Computed values

Crystal  Space group  Method  Result
LiMg<sub>6</sub>ScO<sub>8</sub>  P4/mmm  r2SCAN + SOC  spin splitting of the valence band 0.00 meV; k-linear spin-splitting coefficient of the valence band 0.00 eV Å; spin-orbit-induced spin splitting in the conduction band 0.00 meV; conduction-band spin-splitting coefficient α 0.00 eV Å
LaNi<sub>2</sub>Zn<sub>4</sub>  P4<sub>2</sub>/mnm  DFT-r2SCAN  rigidity modulus 34.4 GPa; Young's modulus 93.1 GPa; Poisson ratio (ν) 0.35; ρ 7.82 g cm⁻³; bulk modulus (K) 104 GPa; universal anisotropy 0.34
SrPdSi  P2<sub>1</sub>3  DFT-r2SCAN  minimum palladium–silicon bond distance d<sub>min</sub> 2.35 Å; minimum strontium–palladium bond distance d<sub>min</sub> 3.15 Å
Cu<sub>4</sub>O(PO<sub>4</sub>)<sub>2</sub>  Pnma  r2SCAN+U  electron occupation of the 3d subshell per copper atom 9.2; occupied Cu 3d band center relative to the valence band maximum -3.30 eV; electron occupation of the 3p subshell per phosphorus atom 1.0; occupied P 3p band center relative to the valence band maximum -5.63 eV; electron occupation of the 2p subshell per oxygen atom 5.1; occupied O 2p band center relative to the valence band maximum -3.39 eV
AgCu3Co4O12  Im-3  r2SCAN+U  color coordinate L* 67; CIE 1976 a* coordinate -5; b* coordinate in CIELAB colour space -4; CIELAB chroma 6
KScGeBr<sub>6</sub>  P-31c  r2SCAN+rVV10  magnitude of the Sc quadrupole coupling constant 0.987 MHz; highest NQR transition frequency for Sc 0.211 MHz; principal component of the electric field gradient at the germanium site -0.082 ×10²¹ V/m²; asymmetry parameter η of the Ge EFG tensor 0.00; magnitude of the Ge quadrupole coupling constant 0.389 MHz; highest NQR transition frequency for Ge 0.065 MHz
AgCuSb<sub>2</sub>Se<sub>4</sub>  C2  r2SCAN+rVV10  heat of formation -0.19 eV per atom
V<sub>3</sub>CrAl  C2/m  DFT-r2SCAN  mean Bader atomic volume of vanadium 13.0 Å^3; mean Bader atomic volume of chromium 14.9 Å^3; mean Bader atomic volume of aluminum 14.6 Å^3